DFT results

* Ru2PtAl3 in Cmmm, external pressure of 1.5 GPa: DFT-LDA calculated band gap 0.00 eV